First-principles data

Formula & Space group & System & Functional & Remark & Result \\
\hline
oxygen vacancy near the a-HfO$_{2}$/a-In$_{3}$GaZn$_{2}$O$_{8}$ interface & - & 2.0 Å into the amorphous In3GaZn2O8 from interface 2, total charge +1, reaction: H in the O vacancy → the vacancy + H on a nearby anion & r²SCAN + harmonic transition-state theory & one path at one site in one model; may include a change elsewhere in the stack; an end point may not be fully relaxed; only H's modes are counted; no tunnelling; not checked against measurements & deuterium kinetic isotope effect (k$_{H}$/k$_{D}$) on the forward rate constant at 125 °C 1.8; deuterium kinetic isotope effect (k$_{H}$/k$_{D}$) on the forward rate constant at 400 °C 1.6; ratio of reverse rate constants for H and D, k$_{r}$(H)/k$_{r}$(D), at 125 °C 5.1; ratio of reverse rate constants for H and D, k$_{r}$(H)/k$_{r}$(D), at 400 °C 2.7 \\
reaction dmap* + N2H4* → Hdmap* + NH2NH* on Ni(111) & - & Hdmap: 1-dimethylamino-2-propanol, dmap: 1-dimethylamino-2-propoxide & r²SCAN+rVV10//rev-vdW-DF2 & the same calculation in rev-vdW-DF2 missed its lab check; the saddle is only one stage's, and another may be higher; DFT didn't follow the whole path & E$_{TS}$ − E$_{IS}$, with the reactants adsorbed separately as the initial state 0.99 eV \\
the gas-phase reaction Ba(iPr-fmd)2 → Ba(iPr-fmd) + iPr-fmd & - & iPr-fmd: N,N'-diisopropylformamidinato & a collision-limit estimate on r²SCAN-D4//PBE0-D3(BJ) & not checked against measurements & upper-limit estimate of log10(k$_{∞}$ / s⁻¹) at T = 200 °C -21.4; upper-limit estimate of log10(k$_{∞}$ / s⁻¹) at T = 300 °C -13.9; upper-limit estimate of log10(k$_{∞}$ / s⁻¹) at T = 400 °C -8.7 \\
a free-standing (110) film of 10 cation layers cut from rock salt (Fm-3m) MgO & - & 2×2 cell, with 2 HF taken up on each face per 50 Å² cell & one-shot HSE06 on r²SCAN+rVV10 orbitals and geometries & this method missed its lab check; sensitive to the arrangement of H; the k-mesh can miss a band edge & bulk-referenced ionization potential (average of the two surfaces) 7.88 eV \\
gas-phase reaction Al(N(CH3)2)2Br → AlH(N(CH3)2)Br + CH3NCH2 & - & - & r²SCAN-D4//PBE0-D3(BJ) & not checked against measurements & reaction enthalpy Δ$_{r}$H at T = 298 K 169.6 kJ mol⁻¹ \\
a parallel bilayer of InSe in AbbA BccB stacking & - & sites lettered from the bottom, anions in capitals, in an applied vertical field D/ε0, positive upward, atoms held fixed, steps are vacuum above minus below, without the applied field's own drop & HSE06 on r²SCAN+rVV10 geometries & not checked against measurements & electrostatic potential step at D/ε$_{0}$ = -2 V/nm -2854.1 mV; electrostatic potential step at D/ε$_{0}$ = 0 V/nm 0.3 mV; electrostatic potential step at D/ε$_{0}$ = 2 V/nm 2854.6 mV \\
the reaction SiCl3CH3* → CH3* + SiCl3* on Si-terminated TaSi2(10-12) & - & - & rev-vdW-DF2 & - & d(C–Si) at the transition state for the bond being cleaved 2.34 Å; imaginary frequency of the transition state (magnitude, rigid slab) 451 cm^-1; net atomic Bader charges summed over the adsorbate in the transition state -0.44 e; ZPVE correction to the forward barrier height -0.06 eV \\
monoclinic HfO$_{2}$ & P2$_{1}$/c & N$_{i}$ defect, charge +2, spin 1/2, about C1 symmetry, nucleus: Hf with 7 O at 2.02 to 2.24 Å and 1 N at 2.59 Å, 2.59 Å from the atom with the most spin & HSE & the isotropic part lacks core polarization & smallest-magnitude principal value of the ¹⁷⁷Hf hyperfine tensor 10.1 MHz; ¹⁷⁷Hf A-tensor eigenvalue of intermediate magnitude 10.9 MHz; hafnium-177 hyperfine interaction tensor eigenvalue farthest from zero 13.0 MHz \\
H-transfer step from adsorbed CH$_{3}$CH$_{2}$CHC to the Ir(211) surface, CH$_{3}$CH$_{2}$CHC* → CH$_{2}$CH$_{2}$CHC* + H* & - & - & r²SCAN+rVV10//rev-vdW-DF2 & not checked against measurements & ΔE of reaction with adsorbates at infinite separation -0.54 eV \\
amorphous InGaZnO$_{4}$ & - & O atom (bonded to 1 In, 2 Ga and 1 Zn; 2.70 Å from the defect) at interstitial H (charge -1; as H on metal; nearest metals Ga at 1.6 Å, Zn at 1.8 Å, Ga at 2.9 Å, In at 3.0 Å and Ga at 3.2 Å) & HSE06 on r²SCAN geometries & such values missed their lab check; a learned potential made the glass; usually not the lowest form at this charge & NQCC C_Q for ¹⁷O -2.75 MHz \\
alpha-N$_{4}$Si$_{3}$ & - & Pt$_{Si}$ defect, on the 6c site with 4 N neighbours at a mean 1.74 Å & DD-RSH-CAM & spin-orbit coupling matters here, and is left out; less sure for a partly filled d or f shell & (2+/+) charge transition level above the VBM 0.70 eV; (2+/+) charge transition level below the CBM 6.55 eV; (+/0) charge transition level above the VBM 1.77 eV; (+/0) charge transition level below the CBM 5.48 eV; (0/−) charge transition level above the VBM 2.96 eV; (0/−) charge transition level below the CBM 4.29 eV \\
bare (0001) face of ruthenium & - & reaction Hf(NMe2)4 → C8H23HfN4* + H* (by C-H scission; Hf(NMe2)4 = tetrakis(dimethylamido)hafnium) at a full inhibitor layer of butanoic acid (bound by nPrCOOH → C4H7O2* + ½ H2; 6.3 per nm²), less one molecule per cell,, 1.57 nm² cell, gas at 10 Pa & transition-state theory on rev-vdW-DF2//r²SCAN+rVV10 & not checked against measurements; a product has no bond to the surface, and might desorb; assumes that the H is carried off; with estimated vibrations & lg(r$_{net}$ / s⁻¹) per site, competing pathways excluded, T = 150 °C -29.8; lg(r$_{net}$ / s⁻¹) per site, competing pathways excluded, T = 250 °C -25.4; lg(r$_{net}$ / s⁻¹) per site, competing pathways excluded, T = 350 °C -22.4 \\
isolated Cu⁰–Xe⁰ atom pair & - & lowest electronic state found, positive if the Xe end is positive & scalar-relativistic r²SCAN & - & dipole moment at a separation of 0.7 Å 1.89 D; dipole moment at a separation of 0.8 Å 0.68 D; dipole moment at a separation of 0.9 Å 0.93 D; dipole moment at a separation of 1 Å 1.76 D; dipole moment at a separation of 1.1 Å 2.28 D; dipole moment at a separation of 1.2 Å 2.52 D \\
SiO$_{2}$ (amorphous, dried, strained exposed Si, 1.4 free OH/nm²) & - & reaction O-H* + GeH4 → O-GeH3* + H2, 1.45 nm² cell, gas at 10 Pa & transition-state theory on optB88-vdW//r²SCAN+rVV10 & r2SCAN+rVV10 missed its lab check on sticking probabilities; one patch of a glass that a learned potential made; the slab has a lower form; with estimated vibrations & log10(k/s⁻¹) from the adsorbed state at 250 °C -6.1 \\
gas-phase reaction MoCl2(OH)3 → MoCl(OH)3 + Cl & - & - & ωB97M(2)//PBE0-D3(BJ) & - & bond dissociation enthalpy at 298 K 267.6 kJ mol⁻¹ \\
a shorted capacitor of polar (Pca21) Hf0.5Zr0.5O2 (001) between W(110) electrodes & - & 8 cation planes thick, ordered alloy, bcc W strained to fit the film, abrupt single-domain model, polarization counted from cubic fluorite, with 1/2 H added for each outermost cation at its top interface & PBEsol on r²SCAN+rVV10 geometries & not checked against measurements; such voltages were far off in lab checks, mostly with the wrong sign & V$_{bi}$ at D = 0 (top electron barrier minus bottom) 0.04 V \\
the reaction AlCpCl2* → AlCpCl* + Cl* on Al/Rh-terminated RhAl(110) & - & - & harmonic transition-state theory on RPBE//rev-vdW-DF2 & - & log₁₀ of the forward rate constant k$_{f}$ (s⁻¹) at 200 °C 9.3; log₁₀ of the forward rate constant k$_{f}$ (s⁻¹) at 300 °C 9.8; log₁₀ of the forward rate constant k$_{f}$ (s⁻¹) at 400 °C 10.2; 300 °C reverse rate constant per site at unit coverages, log10(k/s⁻¹) 9.0; base-10 logarithm of the reactive sticking coefficient at 300 °C -1.5 \\
adsorbate-free W (110) facet & - & N atom (bonded to 2 C, and to 2 W of the surface) of intact adsorbed imidazole, coverage 0.88 per nm² & PBEsol ΔSCF on r²SCAN+rVV10 geometries & its lab check passed, but had no case like this & N 1s BE (vs. E$_{F}$, one-point calibration to experiment) 398.83 eV \\
HfO2/SiO2 on Si0.5Ge0.5(001) strained to Si & - & mean line of the regular Si atoms inside the amorphous SiO2 on the channel's lower face in a stack & r²SCAN ΔSCF on HSE06 geometries & one small model of the interface; the alloy is an ordered stand-in; the frozen core made Si's shifts 12% too large in test molecules; includes this model's interface dipole & silicon 2p binding energy minus its average over the interior of the Si$_{0.5}$Ge$_{0.5}$ 3.96 eV \\
bare GaAs(110) surface & - & In atom (in C2H6In; bonded to 2 C, and to As of the surface) of reacted InMe3 (split into C2H6In (on As) and CH3 (on Ga)), coverage 0.74 per nm² & r²SCAN+rVV10 & other products may be lower & bonded In–C distance 2.16 Å; r(In_ads–As_surf) 2.64 Å; z coordinate relative to the highest non-hydrogen atom of the slab without adsorbate 1.3 Å \\
the gas-phase dissociative electron attachment e⁻ + PMe2(OSiMe3) → PMe2 + OSiMe3⁻ & - & - & r²SCAN-D4//ωB97X-D3(BJ) & not checked against measurements & thermodynamic threshold energy at 0 K 1.23 eV \\
Cl-decorated Ge dangling-bond defect (two Ge-Ge back bonds, one Ge-O back bond) close to the Ge(001)-HfO$_{2}$ interface & - & 0.3 Å into the Ge from interface 2, the lower (001) face of Ge against HfO2 & r²SCAN & one site in one model; shallow levels aren't counted; a lower structure may be missing & defect charge stable across the Ge bandgap 0.00 e \\
interstitial H2O (molecular or as 2 OH) in a-In-Ga-Zn-O with In:Ga:Zn = 10:1:1 & - & Fermi level at the conduction band minimum, against water vapour & DD-PBE0 & a learned potential made the glass; not checked against measurements, and a related check on crystals missed; without dispersion & standard deviation over sites beside voids of the formation energy (charge 0, as two hydroxyls) 0.19 eV; standard deviation over sites beside voids of the formation energy (charge 0, as a whole molecule) 0.40 eV \\
aqueous Ge-Si scission with OH⁻ as the etching species (GeHF$_{2}$-SiH$_{3}$ cluster for SiGe) & - & 3 further explicit waters, etchant at 1 mol/L, associative path & ωB97M-V/SMD//B3LYP-D4 & this method missed its lab check; in ωB97M-V/SMD it lies below a neighboring minimum, so is no barrier from that side & Gibbs energy ΔG of transition state 3 (hydrogen transfer step) with respect to infinitely separated reactants at 25 °C 77.1 kJ mol⁻¹ \\